Relaxed structures from a DFT study of an adatom of Mn on free-standing monolayer 2H-MoS2

They can include metastable forms and reference structures, such as a clean host or a free molecule. Learned potentials proposed many of the starting structures, and made any amorphous part.

A slab (MnMo36S72, charge +2, net moment 5 μB), relaxed in r2SCAN+rVV10:
109
Lattice="19.0338 0 0 -9.5169 16.4837 0 0 0 19" pbc="T T F"
S 0.005 1.818 7.233
S 3.175 1.828 7.215
S 6.346 1.832 7.202
S 9.516 1.832 7.202
S 12.687 1.828 7.216
S 15.856 1.819 7.233
S -1.586 4.567 7.21
S 1.589 4.574 7.206
S 4.762 4.577 7.203
S 7.931 4.578 7.202
S 11.1 4.577 7.203
S 14.273 4.574 7.206
S -3.175 7.324 7.201
S 0.003 7.324 7.201
S 3.178 7.326 7.206
S 6.349 7.325 7.216
S 9.513 7.325 7.216
S 12.684 7.326 7.206
S -4.768 10.079 7.21
S -1.586 10.076 7.201
S 1.596 10.079 7.21
S 4.773 10.075 7.233
S 7.931 10.071 7.244
S 11.09 10.075 7.233
S -6.353 12.832 7.233
S -3.174 12.825 7.206
S 0.003 12.825 7.206
S 3.181 12.832 7.233
S -7.929 15.569 7.243
S -4.76 15.572 7.215
S -1.586 15.572 7.203
S 1.588 15.572 7.216
S 4.757 15.569 7.243
S 6.347 12.822 7.279
S 9.515 12.822 7.279
S 7.931 15.565 7.279
Mo 0.023 0.008 8.815
Mo 3.184 0.007 8.787
Mo 6.349 0.004 8.764
Mo 9.513 0.004 8.764
Mo 12.678 0.007 8.787
Mo 15.839 0.009 8.815
Mo -1.586 2.745 8.781
Mo 4.765 2.749 8.764
Mo 7.931 2.747 8.759
Mo 11.097 2.749 8.764
Mo 1.595 2.752 8.774
Mo 14.267 2.753 8.775
Mo 0.002 5.493 8.76
Mo 3.176 5.493 8.76
Mo 6.346 5.489 8.764
Mo 9.516 5.489 8.764
Mo 12.686 5.493 8.761
Mo 15.86 5.493 8.761
Mo -1.586 8.242 8.755
Mo 1.588 8.241 8.76
Mo 4.758 8.232 8.774
Mo 7.931 8.229 8.787
Mo 11.104 8.232 8.775
Mo 14.274 8.241 8.761
Mo -6.347 10.991 8.781
Mo -3.172 10.991 8.761
Mo 0 10.991 8.76
Mo 3.175 10.99 8.781
Mo 6.349 10.965 8.815
Mo 9.513 10.965 8.815
Mo -4.749 13.741 8.774
Mo -1.586 13.74 8.761
Mo 1.578 13.741 8.774
Mo 7.931 13.737 8.825
Mo -7.912 13.752 8.815
Mo 4.74 13.752 8.815
S 3.188 1.848 10.332
S 6.351 1.835 10.32
S 9.511 1.835 10.32
S 12.674 1.848 10.332
S 0.016 1.864 10.343
S 15.846 1.864 10.344
S -1.586 4.589 10.322
S 1.591 4.589 10.321
S 4.76 4.578 10.32
S 7.931 4.572 10.32
S 11.101 4.578 10.321
S 14.272 4.59 10.322
S -3.17 7.327 10.314
S -0.001 7.327 10.314
S 3.165 7.317 10.321
S 6.339 7.305 10.332
S 9.523 7.305 10.332
S 12.697 7.317 10.322
S 4.738 10.044 10.343
S 11.124 10.044 10.344
S -4.75 10.069 10.322
S -1.586 10.071 10.314
S 1.578 10.068 10.322
S -6.308 12.818 10.343
S -3.161 12.819 10.322
S -0.011 12.819 10.321
S 3.137 12.818 10.343
S -4.736 15.573 10.332
S -1.586 15.57 10.32
S 1.565 15.573 10.332
S 7.931 10.034 10.362
S 6.291 12.79 10.385
S 9.57 12.79 10.385
S -7.896 15.588 10.362
S 4.724 15.588 10.362
S 7.931 15.63 10.385
Mn 7.931 13.736 11.799

A slab (MnMo36S72, charge +2, net moment 5 μB), relaxed in r2SCAN+rVV10:
109
Lattice="19.0338 0 0 -9.5169 16.4837 0 0 0 19" pbc="T T F"
S 3.168 1.839 7.247
S 6.344 1.834 7.216
S 9.519 1.834 7.216
S 12.695 1.839 7.247
S 1.592 4.57 7.247
S 4.76 4.579 7.219
S 7.932 4.58 7.208
S 11.104 4.579 7.219
S 14.272 4.57 7.247
S -3.172 7.312 7.228
S 0.002 7.312 7.228
S 3.175 7.323 7.216
S 6.347 7.325 7.208
S 9.517 7.325 7.208
S 12.689 7.323 7.216
S -4.761 10.071 7.214
S -1.585 10.067 7.214
S 1.59 10.071 7.214
S 4.763 10.073 7.216
S 7.932 10.073 7.219
S 11.101 10.073 7.216
S -6.356 12.826 7.228
S -3.176 12.823 7.214
S 0.006 12.823 7.214
S 3.185 12.826 7.228
S 6.355 12.821 7.247
S 9.508 12.821 7.247
S -4.769 15.575 7.228
S -1.585 15.571 7.214
S 1.599 15.575 7.228
S 0.003 1.832 7.308
S 15.861 1.832 7.308
S -1.585 4.556 7.267
S -7.949 15.579 7.267
S 4.778 15.579 7.267
S 7.932 15.566 7.308
Mo 3.177 0.004 8.805
Mo 6.348 0.003 8.775
Mo 9.516 0.003 8.775
Mo 12.687 0.004 8.805
Mo 1.62 2.766 8.83
Mo 4.772 2.752 8.785
Mo 7.932 2.751 8.769
Mo 11.092 2.752 8.785
Mo 14.243 2.766 8.83
Mo 0.007 5.495 8.805
Mo 3.184 5.502 8.785
Mo 6.349 5.496 8.768
Mo 9.514 5.496 8.768
Mo 12.679 5.502 8.785
Mo 15.857 5.495 8.805
Mo -1.585 8.24 8.778
Mo 1.591 8.242 8.775
Mo 4.763 8.239 8.769
Mo 7.932 8.237 8.768
Mo 11.101 8.239 8.769
Mo 14.272 8.241 8.775
Mo -3.172 10.988 8.768
Mo 0.002 10.988 8.768
Mo 3.175 10.985 8.775
Mo 6.344 10.975 8.785
Mo 9.519 10.975 8.785
Mo 12.688 10.985 8.775
Mo -4.759 13.737 8.778
Mo -1.585 13.737 8.768
Mo 1.588 13.737 8.778
Mo 4.762 13.731 8.805
Mo 7.932 13.698 8.83
Mo 11.102 13.731 8.805
Mo -1.585 2.761 8.856
Mo -9.503 16.476 8.856
Mo 6.333 16.476 8.856
S 6.36 1.833 10.333
S 9.503 1.833 10.333
S 4.778 4.589 10.337
S 7.932 4.582 10.326
S 11.086 4.589 10.337
S -3.177 7.343 10.341
S 0.006 7.343 10.341
S 3.182 7.338 10.333
S 6.349 7.324 10.326
S 9.515 7.324 10.326
S 12.681 7.338 10.333
S -4.756 10.074 10.328
S -1.585 10.077 10.327
S 1.585 10.074 10.328
S 4.754 10.059 10.333
S 7.932 10.052 10.337
S 11.11 10.059 10.333
S -6.332 12.807 10.341
S -3.167 12.818 10.327
S -0.003 12.818 10.327
S 3.161 12.807 10.341
S -4.74 15.564 10.341
S -1.585 15.566 10.328
S 1.57 15.564 10.341
S 3.221 1.838 10.361
S 12.643 1.838 10.361
S 0.056 1.863 10.415
S 15.808 1.863 10.415
S -1.585 4.618 10.378
S 1.616 4.616 10.361
S 14.247 4.616 10.361
S 6.328 12.776 10.361
S 9.536 12.776 10.361
S -7.895 15.548 10.378
S 4.725 15.548 10.378
S 7.932 15.504 10.415
Mn 17.449 0.915 11.792

A slab (MnMo36S72, net moment 5 μB), relaxed in r2SCAN+rVV10:
109
Lattice="19.0338 0 0 -9.5169 16.4837 0 0 0 19" pbc="T T F"
S 0.003 1.824 7.112
S 3.175 1.833 7.101
S 6.346 1.832 7.094
S 9.517 1.832 7.095
S 12.687 1.832 7.103
S 15.858 1.824 7.113
S -1.586 4.575 7.1
S 1.586 4.579 7.097
S 4.76 4.578 7.095
S 7.931 4.578 7.094
S 11.102 4.578 7.095
S 14.275 4.578 7.098
S -3.173 7.326 7.096
S 0.001 7.326 7.096
S 3.173 7.326 7.097
S 6.345 7.324 7.102
S 9.517 7.324 7.102
S 12.689 7.326 7.097
S -4.761 10.075 7.1
S -1.586 10.074 7.096
S 1.589 10.075 7.101
S 4.766 10.074 7.112
S 7.931 10.068 7.112
S 11.095 10.074 7.112
S -6.35 12.827 7.112
S -3.172 12.821 7.097
S 0.001 12.821 7.098
S 3.177 12.827 7.113
S 6.352 12.824 7.149
S 9.509 12.825 7.149
S -7.926 15.571 7.111
S -4.756 15.569 7.101
S -1.585 15.569 7.095
S 1.585 15.569 7.103
S 4.755 15.57 7.114
S 7.931 15.559 7.149
Mo 7.931 2.747 8.65
Mo 0.03 0.003 8.677
Mo 3.179 0.004 8.662
Mo 6.349 0.003 8.651
Mo 9.513 0.003 8.652
Mo 12.683 0.004 8.664
Mo 15.834 0.003 8.678
Mo -1.586 2.75 8.663
Mo 4.763 2.75 8.651
Mo 11.099 2.75 8.652
Mo 1.591 2.753 8.656
Mo 14.271 2.753 8.658
Mo -3.172 5.496 8.652
Mo 0 5.496 8.652
Mo 3.174 5.493 8.651
Mo 6.345 5.489 8.652
Mo 9.517 5.489 8.652
Mo 12.687 5.493 8.651
Mo -4.757 8.241 8.652
Mo -1.586 8.242 8.65
Mo 1.585 8.241 8.652
Mo 4.755 8.235 8.657
Mo 7.931 8.234 8.663
Mo 11.106 8.235 8.657
Mo -6.343 10.988 8.662
Mo -3.171 10.988 8.652
Mo -0.001 10.988 8.652
Mo 3.171 10.988 8.663
Mo 6.356 10.961 8.678
Mo 9.506 10.962 8.678
Mo -4.751 13.737 8.656
Mo -1.586 13.739 8.651
Mo 1.579 13.737 8.658
Mo 7.93 13.737 8.713
Mo -7.914 13.761 8.676
Mo 4.741 13.759 8.678
S 0.01 1.849 10.217
S 3.182 1.842 10.21
S 6.347 1.833 10.206
S 9.514 1.833 10.207
S 12.68 1.842 10.212
S 15.852 1.849 10.218
S -1.586 4.586 10.209
S 1.588 4.584 10.208
S 4.76 4.578 10.206
S 7.931 4.575 10.206
S 11.102 4.578 10.207
S 14.274 4.585 10.209
S -3.171 7.327 10.206
S -0.001 7.326 10.206
S 3.168 7.321 10.208
S 6.341 7.313 10.211
S 9.521 7.313 10.211
S 12.694 7.322 10.208
S 7.931 10.041 10.236
S -4.752 10.07 10.209
S -1.586 10.072 10.206
S 1.58 10.07 10.209
S 4.748 10.055 10.218
S 11.114 10.056 10.218
S -6.325 12.821 10.216
S -3.167 12.819 10.208
S -0.006 12.819 10.209
S 3.152 12.82 10.218
S -7.901 15.585 10.236
S -4.745 15.571 10.21
S -1.586 15.57 10.207
S 1.573 15.571 10.212
S 4.731 15.584 10.237
S 6.3 12.794 10.252
S 9.562 12.795 10.251
S 7.932 15.619 10.252
Mn 7.931 13.735 11.906

A slab (MnMo36S72, net moment 5 μB), relaxed in r2SCAN+rVV10:
109
Lattice="19.0338 0 0 -9.5169 16.4837 0 0 0 19" pbc="T T F"
S 0.002 1.831 7.109
S 3.177 1.832 7.077
S 6.346 1.832 7.066
S 9.516 1.83 7.067
S 12.687 1.833 7.077
S 15.863 1.834 7.113
S -1.584 4.572 7.091
S 1.589 4.583 7.076
S 4.76 4.579 7.066
S 7.932 4.579 7.062
S 11.102 4.58 7.068
S 14.271 4.577 7.079
S -3.173 7.321 7.075
S -0.001 7.322 7.073
S 3.174 7.326 7.066
S 6.346 7.326 7.063
S 9.517 7.325 7.063
S 12.689 7.326 7.067
S -4.76 10.072 7.067
S -1.586 10.071 7.068
S 1.585 10.073 7.066
S 4.758 10.072 7.067
S 7.932 10.071 7.068
S 11.103 10.072 7.067
S -6.349 12.822 7.075
S -3.175 12.821 7.068
S 0 12.82 7.067
S 3.175 12.821 7.073
S 6.345 12.817 7.077
S 9.513 12.817 7.079
S -7.936 15.572 7.092
S -4.762 15.568 7.073
S -1.586 15.567 7.066
S 1.589 15.57 7.073
S 4.762 15.569 7.09
S 7.935 15.567 7.112
Mo 3.176 -0.002 8.637
Mo 6.347 0 8.622
Mo 9.514 -0.001 8.622
Mo 12.684 0.003 8.635
Mo 7.932 2.749 8.619
Mo 11.096 2.75 8.626
Mo 1.61 2.762 8.633
Mo 4.766 2.75 8.624
Mo 14.25 2.758 8.639
Mo 0.002 5.499 8.636
Mo 3.179 5.498 8.625
Mo 6.347 5.495 8.618
Mo 9.515 5.496 8.619
Mo 12.683 5.5 8.626
Mo 15.857 5.493 8.638
Mo -1.585 8.243 8.626
Mo 1.587 8.243 8.622
Mo 4.761 8.241 8.619
Mo 7.932 8.239 8.619
Mo 11.101 8.24 8.62
Mo 14.273 8.242 8.623
Mo -3.173 10.988 8.622
Mo 0 10.988 8.621
Mo 3.17 10.987 8.622
Mo 6.344 10.981 8.626
Mo 9.519 10.98 8.626
Mo 12.689 10.986 8.623
Mo -4.757 13.736 8.626
Mo -1.587 13.736 8.621
Mo 1.585 13.735 8.624
Mo 4.758 13.729 8.635
Mo 7.927 13.709 8.638
Mo 11.101 13.733 8.638
Mo -1.579 2.764 8.661
Mo -9.5 16.479 8.662
Mo 6.331 16.473 8.657
S 0.027 1.846 10.218
S 3.196 1.837 10.186
S 6.352 1.833 10.176
S 9.509 1.831 10.177
S 12.665 1.835 10.189
S 15.839 1.844 10.211
S -1.585 4.602 10.202
S 1.603 4.597 10.186
S 4.767 4.583 10.177
S 7.931 4.58 10.174
S 11.094 4.584 10.178
S 14.258 4.593 10.189
S -3.175 7.334 10.181
S 0.003 7.335 10.182
S 3.178 7.33 10.176
S 6.347 7.325 10.173
S 9.515 7.324 10.174
S 12.685 7.331 10.178
S -4.759 10.073 10.177
S -1.586 10.075 10.177
S 1.585 10.074 10.176
S 4.755 10.066 10.176
S 7.932 10.062 10.178
S 11.105 10.067 10.178
S -6.338 12.813 10.181
S -3.171 12.819 10.177
S -0.003 12.818 10.176
S 3.167 12.812 10.181
S 6.336 12.797 10.189
S 9.521 12.797 10.188
S 7.931 15.54 10.213
S -7.909 15.556 10.203
S -4.749 15.565 10.182
S -1.586 15.566 10.176
S 1.577 15.566 10.181
S 4.736 15.554 10.198
Mn 17.452 0.921 11.938

A slab (MnMo36S72, net moment 3 μB), relaxed in r2SCAN+rVV10:
109
Lattice="19.0338 0 0 -9.5169 16.4837 0 0 0 19" pbc="T T F"
S 3.168 1.826 7.433
S 6.343 1.827 7.402
S 9.52 1.827 7.403
S 12.695 1.826 7.434
S 1.58 4.577 7.433
S 4.755 4.576 7.401
S 7.931 4.576 7.391
S 11.108 4.576 7.402
S 14.282 4.577 7.434
S -3.169 7.313 7.421
S -0.004 7.314 7.421
S 3.168 7.326 7.403
S 6.343 7.326 7.391
S 9.519 7.326 7.392
S 12.694 7.326 7.403
S -4.757 10.074 7.407
S -1.586 10.069 7.41
S 1.585 10.074 7.407
S 4.756 10.077 7.403
S 7.931 10.078 7.402
S 11.105 10.077 7.403
S -6.353 12.83 7.422
S -3.175 12.822 7.41
S 0.004 12.823 7.41
S 3.182 12.831 7.422
S 6.343 12.827 7.435
S 9.519 12.826 7.435
S -4.771 15.571 7.421
S -1.586 15.566 7.407
S 1.6 15.571 7.422
S -0.009 1.826 7.526
S 15.872 1.826 7.527
S -1.586 4.541 7.478
S -7.963 15.586 7.479
S 4.793 15.587 7.48
S 7.932 15.576 7.526
Mo 6.347 5.495 8.948
Mo 9.515 5.495 8.948
Mo 7.931 8.239 8.948
Mo 3.181 0.001 8.999
Mo 6.347 -0.001 8.965
Mo 9.516 -0.002 8.965
Mo 12.681 0.001 9
Mo 4.77 2.749 8.966
Mo 7.931 2.747 8.952
Mo 11.093 2.749 8.967
Mo 1.623 2.768 9.004
Mo 14.239 2.767 9.005
Mo -3.177 5.501 8.999
Mo 0.005 5.502 8.999
Mo 3.18 5.502 8.966
Mo 12.682 5.502 8.967
Mo -4.759 8.244 8.965
Mo -1.586 8.244 8.973
Mo 1.586 8.244 8.965
Mo 4.759 8.241 8.952
Mo 11.103 8.241 8.953
Mo -6.343 10.987 8.965
Mo -3.172 10.989 8.964
Mo 0 10.989 8.963
Mo 3.171 10.988 8.965
Mo 6.342 10.978 8.967
Mo 9.52 10.977 8.968
Mo -7.926 13.728 9
Mo -4.756 13.735 8.973
Mo -1.586 13.736 8.964
Mo 1.586 13.736 8.973
Mo 4.756 13.728 9
Mo 7.931 13.694 9.007
Mo 0 -0.001 9.075
Mo 15.864 0 9.076
Mo -1.585 2.748 9.076
S 3.217 1.84 10.546
S 6.357 1.833 10.516
S 9.505 1.833 10.516
S 12.645 1.84 10.547
S 1.616 4.613 10.546
S 4.774 4.587 10.515
S 7.931 4.581 10.504
S 11.088 4.587 10.516
S 14.246 4.613 10.547
S -3.177 7.345 10.535
S 0.004 7.345 10.535
S 3.181 7.335 10.516
S 6.347 7.323 10.504
S 9.514 7.324 10.504
S 12.681 7.335 10.517
S -4.757 10.074 10.52
S -1.586 10.078 10.522
S 1.585 10.074 10.52
S 4.754 10.061 10.517
S 7.93 10.055 10.516
S 11.107 10.06 10.517
S -6.329 12.807 10.536
S -3.167 12.818 10.522
S -0.004 12.818 10.522
S 3.158 12.807 10.536
S 6.33 12.777 10.548
S 9.533 12.777 10.547
S -4.739 15.562 10.535
S -1.586 15.566 10.52
S 1.568 15.562 10.536
S -1.586 4.617 10.575
S -7.897 15.549 10.575
S 4.727 15.549 10.575
S 0.122 1.901 10.699
S 15.743 1.902 10.699
S 7.932 15.426 10.703
Mn 17.449 0.913 11.609

A slab (MnMo36S72, net moment 5 μB), relaxed in r2SCAN+rVV10:
109
Lattice="19.0338 0 0 -9.5169 16.4837 0 0 0 19" pbc="T T F"
S 0.002 1.832 7.114
S 3.177 1.831 7.079
S 6.346 1.832 7.065
S 9.518 1.831 7.064
S 12.69 1.833 7.077
S 15.865 1.834 7.117
S -1.583 4.57 7.094
S 1.589 4.581 7.079
S 4.76 4.579 7.066
S 7.933 4.579 7.06
S 11.104 4.58 7.066
S 14.273 4.576 7.08
S -3.171 7.32 7.075
S 0.001 7.321 7.073
S 3.175 7.325 7.066
S 6.347 7.326 7.061
S 9.517 7.326 7.06
S 12.691 7.325 7.065
S -4.759 10.072 7.065
S -1.585 10.07 7.066
S 1.588 10.073 7.065
S 4.759 10.073 7.066
S 7.933 10.072 7.067
S 11.104 10.073 7.065
S -6.349 12.823 7.075
S -3.173 12.821 7.065
S 0.002 12.82 7.065
S 3.178 12.821 7.073
S 6.347 12.818 7.079
S 9.514 12.818 7.081
S -7.936 15.573 7.094
S -4.762 15.569 7.072
S -1.585 15.567 7.064
S 1.591 15.57 7.072
S 4.764 15.57 7.092
S 7.936 15.568 7.117
Mo 3.178 -0.002 8.638
Mo 6.348 -0.001 8.62
Mo 9.516 -0.001 8.62
Mo 12.685 0.003 8.636
Mo 4.766 2.75 8.624
Mo 7.933 2.749 8.616
Mo 1.612 2.761 8.638
Mo 11.098 2.75 8.624
Mo 14.252 2.758 8.641
Mo 0.003 5.499 8.639
Mo 3.18 5.498 8.625
Mo 6.348 5.495 8.616
Mo 9.516 5.496 8.616
Mo 12.684 5.5 8.625
Mo 15.859 5.494 8.639
Mo -4.76 8.242 8.621
Mo -1.583 8.243 8.625
Mo 1.589 8.243 8.622
Mo 4.763 8.241 8.618
Mo 7.933 8.239 8.617
Mo 11.103 8.24 8.618
Mo -6.344 10.986 8.622
Mo -3.172 10.988 8.619
Mo 0.001 10.988 8.619
Mo 3.172 10.987 8.622
Mo 6.345 10.981 8.626
Mo 9.52 10.98 8.626
Mo -4.755 13.736 8.624
Mo -1.586 13.736 8.618
Mo 1.586 13.735 8.623
Mo 4.76 13.729 8.637
Mo 7.929 13.708 8.642
Mo 11.102 13.733 8.639
Mo -1.579 2.764 8.666
Mo -9.497 16.48 8.666
Mo 6.331 16.475 8.661
S 0.028 1.847 10.223
S 3.199 1.836 10.188
S 6.354 1.833 10.174
S 9.51 1.831 10.174
S 12.665 1.835 10.19
S 15.838 1.846 10.215
S -1.584 4.604 10.205
S 1.605 4.597 10.188
S 4.769 4.583 10.176
S 7.933 4.58 10.171
S 11.095 4.584 10.176
S 14.258 4.594 10.189
S -3.174 7.336 10.18
S 0.004 7.336 10.182
S 3.18 7.331 10.176
S 6.348 7.325 10.172
S 9.516 7.324 10.172
S 12.686 7.331 10.176
S -4.757 10.073 10.175
S -1.585 10.076 10.175
S 1.586 10.074 10.175
S 4.756 10.066 10.176
S 7.933 10.061 10.177
S 11.107 10.066 10.177
S -6.336 12.813 10.18
S -3.168 12.819 10.175
S -0.002 12.818 10.174
S 3.167 12.812 10.181
S 6.336 12.797 10.191
S 9.523 12.796 10.19
S 7.932 15.54 10.215
S -7.907 15.556 10.205
S -4.746 15.565 10.181
S -1.584 15.566 10.174
S 1.577 15.566 10.18
S 4.736 15.554 10.2
Mn 17.452 0.918 11.94

A slab (MnMo36S72, charge +1, net moment 6 μB), relaxed in r2SCAN+rVV10:
109
Lattice="19.0338 0 0 -9.5169 16.4837 0 0 0 19" pbc="T T F"
S 0 1.824 7.111
S 3.174 1.831 7.085
S 6.344 1.833 7.067
S 9.518 1.833 7.06
S 12.691 1.834 7.067
S 15.862 1.832 7.085
S -1.589 4.569 7.079
S 1.589 4.568 7.079
S 4.76 4.576 7.067
S 7.931 4.578 7.059
S 11.103 4.579 7.059
S 14.274 4.577 7.067
S -3.174 7.323 7.063
S 0 7.318 7.066
S 3.173 7.322 7.062
S 6.346 7.324 7.06
S 9.517 7.324 7.059
S 12.688 7.325 7.06
S -4.762 10.073 7.063
S -1.588 10.072 7.06
S 1.588 10.072 7.06
S 4.761 10.073 7.062
S 7.933 10.071 7.067
S 11.1 10.072 7.067
S -6.355 12.822 7.079
S -3.179 12.824 7.066
S 0.001 12.823 7.06
S 3.18 12.825 7.065
S 6.355 12.822 7.078
S 9.517 12.818 7.085
S -7.937 15.57 7.111
S -4.765 15.575 7.078
S -1.587 15.57 7.062
S 1.589 15.57 7.062
S 4.767 15.576 7.079
S 7.938 15.571 7.111
Mo 3.183 0.012 8.649
Mo 6.35 0.003 8.625
Mo 9.518 0.002 8.617
Mo 12.686 0.003 8.625
Mo 15.852 0.012 8.649
Mo 1.603 2.75 8.649
Mo 7.934 2.749 8.618
Mo 11.101 2.749 8.618
Mo 4.767 2.751 8.631
Mo 14.268 2.752 8.632
Mo 17.432 2.75 8.65
Mo 0 5.491 8.63
Mo 3.177 5.496 8.626
Mo 6.348 5.495 8.618
Mo 9.517 5.493 8.615
Mo 12.686 5.495 8.618
Mo 15.857 5.497 8.626
Mo -1.587 8.241 8.618
Mo 1.587 8.241 8.618
Mo 4.76 8.24 8.617
Mo 7.931 8.237 8.618
Mo 11.102 8.237 8.619
Mo 14.273 8.241 8.618
Mo -3.174 10.989 8.618
Mo 0 10.989 8.615
Mo 3.174 10.989 8.618
Mo 6.345 10.983 8.625
Mo 9.516 10.978 8.632
Mo 12.688 10.983 8.626
Mo -4.761 13.737 8.63
Mo -1.586 13.738 8.618
Mo 1.587 13.738 8.618
Mo 4.762 13.738 8.63
Mo 7.937 13.72 8.649
Mo 11.098 13.72 8.649
Mo 0 -0.001 8.67
S 3.198 1.845 10.204
S 6.358 1.835 10.182
S 9.518 1.833 10.174
S 12.677 1.836 10.182
S 15.837 1.846 10.205
S 0.001 1.868 10.222
S -1.595 4.597 10.19
S 1.595 4.596 10.19
S 4.769 4.587 10.182
S 7.934 4.58 10.174
S 11.1 4.58 10.174
S 14.265 4.588 10.182
S -3.175 7.332 10.176
S 0 7.331 10.177
S 3.175 7.331 10.176
S 6.346 7.324 10.174
S 9.516 7.321 10.174
S 12.687 7.325 10.175
S -4.755 10.068 10.176
S -1.585 10.074 10.172
S 1.586 10.074 10.172
S 4.755 10.068 10.176
S 7.927 10.059 10.182
S 11.105 10.059 10.182
S -6.334 12.803 10.19
S -3.168 12.819 10.177
S 0.001 12.82 10.172
S 3.169 12.819 10.177
S 6.334 12.803 10.19
S 9.517 12.791 10.204
S -7.899 15.548 10.22
S 7.899 15.548 10.221
S -4.738 15.567 10.19
S -1.579 15.567 10.176
S 1.581 15.567 10.176
S 4.74 15.567 10.19
Mn -9.517 16.481 11.941

A slab (MnMo36S72, charge +1, net moment 6 μB), relaxed in r2SCAN+rVV10:
109
Lattice="19.0338 0 0 -9.5169 16.4837 0 0 0 19" pbc="T T F"
S 3.173 1.836 7.049
S 6.346 1.832 7.037
S 9.518 1.832 7.038
S 1.59 4.577 7.049
S 4.761 4.58 7.039
S 7.932 4.579 7.035
S 11.102 4.579 7.04
S -3.173 7.319 7.046
S 0 7.32 7.045
S 3.174 7.326 7.038
S 6.346 7.325 7.035
S 9.516 7.325 7.035
S 12.688 7.325 7.039
S -4.76 10.072 7.039
S -1.586 10.07 7.039
S 1.588 10.073 7.038
S 4.759 10.073 7.038
S 7.931 10.07 7.039
S 11.102 10.071 7.038
S -6.35 12.822 7.044
S -3.174 12.821 7.039
S 0.003 12.822 7.039
S 3.179 12.824 7.044
S 6.349 12.818 7.048
S 9.514 12.817 7.049
S -4.763 15.571 7.044
S -1.585 15.569 7.038
S 1.593 15.572 7.045
S 0.001 1.831 7.081
S 12.691 1.836 7.05
S 15.864 1.832 7.082
S -1.586 4.568 7.064
S 14.272 4.576 7.051
S -7.94 15.573 7.062
S 4.77 15.574 7.063
S 7.932 15.569 7.08
Mo 3.174 0.004 8.609
Mo 6.346 0.002 8.595
Mo 9.517 0.002 8.596
Mo 12.689 0.004 8.609
Mo 7.932 2.749 8.593
Mo 11.098 2.75 8.6
Mo -1.584 2.754 8.637
Mo 1.606 2.757 8.613
Mo 4.766 2.75 8.599
Mo 14.259 2.757 8.615
Mo 0.005 5.494 8.61
Mo 3.179 5.499 8.599
Mo 6.347 5.495 8.593
Mo 9.515 5.495 8.593
Mo 12.684 5.498 8.601
Mo 15.857 5.493 8.611
Mo -1.586 8.24 8.599
Mo 1.589 8.242 8.596
Mo 4.761 8.241 8.593
Mo 7.931 8.239 8.593
Mo 11.101 8.24 8.594
Mo 14.273 8.241 8.597
Mo -3.173 10.988 8.594
Mo 0.001 10.989 8.594
Mo 3.174 10.988 8.596
Mo 6.345 10.982 8.599
Mo 9.518 10.981 8.599
Mo 12.688 10.987 8.596
Mo -4.759 13.736 8.598
Mo -1.586 13.737 8.594
Mo 1.588 13.737 8.598
Mo 4.763 13.733 8.609
Mo 7.932 13.716 8.612
Mo 11.101 13.732 8.608
Mo -9.51 16.48 8.635
Mo 6.341 16.48 8.635
S 7.931 4.58 10.15
S 6.346 7.325 10.15
S 0.024 1.844 10.193
S 3.196 1.837 10.164
S 6.352 1.833 10.152
S 9.511 1.832 10.153
S 12.668 1.837 10.165
S 15.843 1.843 10.194
S -1.585 4.6 10.176
S 1.603 4.595 10.165
S 4.768 4.584 10.153
S 11.095 4.583 10.155
S 14.26 4.595 10.166
S -3.175 7.332 10.157
S 0.004 7.332 10.157
S 3.178 7.331 10.153
S 9.515 7.324 10.15
S 12.684 7.331 10.154
S -4.758 10.073 10.152
S -1.586 10.075 10.151
S 1.587 10.074 10.151
S 4.757 10.067 10.152
S 7.931 10.063 10.153
S 11.105 10.066 10.153
S -6.34 12.814 10.156
S -3.171 12.82 10.151
S 0 12.82 10.151
S 3.169 12.815 10.156
S 6.34 12.798 10.164
S 9.524 12.798 10.163
S 7.932 15.542 10.192
S -7.912 15.557 10.175
S -4.751 15.567 10.155
S -1.586 15.568 10.151
S 1.58 15.567 10.156
S 4.743 15.558 10.175
Mn 17.454 0.907 11.965
